First-principles data

r²SCAN gives CsLi2P (Pmmn) a computed least direct gap of 1.29 eV. HSE gives GeSiSe3 (P2_1/c) a computed least direct gap of 2.50 eV. HSE gives C2N2SeS2 (Pnma) a computed least direct gap of 3.40 eV and a computed band gap with spin-orbit coupling of 3.14 eV. HSE predicts that MgIn2N2 (R-3m) has a computed least direct gap of 1.12 eV and a computed band gap with spin-orbit coupling of 1.05 eV.